Simulation summary

* a free-standing (101) film of 4 cation layers cut from anatase (I41/amd) TiO2, 2×1 cell, with 1 × (3 O replaced by 2 N) on each face per 39 Å² cell: r2SCAN+rVV10 (remark: not checked against measurements) diagonal component of the surface stress tensor along the 7.55 Å cell edge (tension positive) 2.58 N/m, surface stress in the in-plane direction orthogonal to the 7.55 Å edge of the surface cell (positive values tensile) 0.07 N/m, unsigned shear surface stress along the cell's 7.55 Å side 0.09 N/m